Simulation summary

compound & system & theory & remark & result \\
\hline
the aqueous cleavage of the In-N bond of In(NH2)2(NH3)-NHIn(NH2)2(NH3) (a cluster model of InN) by HCl & 3 further explicit waters, etchant at 1 mol/L, its parts already together, a path on which the metal first binds the new group & ωB97M-V/SMD//B3LYP-D4 & this method missed its lab check; includes the metal's uptake of water; the metal may hold too few waters; forms with a further bridge, which can be much lower, were left out & Gibbs energy of the reactant complex relative to the separated reactants (25 °C) -293.5 kJ/mol; Gibbs energy of the first transition state relative to the separated reactants (In-Cl forms, 25 °C) -274.3 kJ/mol; Gibbs energy of the intermediate relative to the separated reactants (with the bond whole and a new group other than water on the metal, 25 °C) -282.6 kJ/mol; Gibbs energy of the second transition state relative to the separated reactants (In-N breaks, 25 °C) -228.6 kJ/mol; Gibbs energy of the product complex relative to the separated reactants (25 °C) -255.6 kJ/mol \\
Ge-Ge bond cleavage by F⁻ in the germanium cluster model GeH2(GeH3)-GeH3 in water & 4 further explicit waters, etchant at 1 mol/L, direct path with no adduct & ωB97M-V/C-PCM//B3LYP-D4 & this method missed its lab check & Gibbs energy of the reactant complex relative to the separated reactants (25 °C) 37.9 kJ/mol; Gibbs energy of the first intermediate relative to the separated reactants (with the bond broken and a new group on the center, 25 °C) 129.6 kJ/mol; Gibbs energy of the second intermediate relative to the separated reactants (with the bond broken and a new group on the center, 25 °C) 124.7 kJ/mol; Gibbs energy of the third transition state relative to the separated reactants (H transfer, 25 °C) 144.6 kJ/mol; Gibbs energy of the product complex relative to the separated reactants (25 °C) 60.5 kJ/mol \\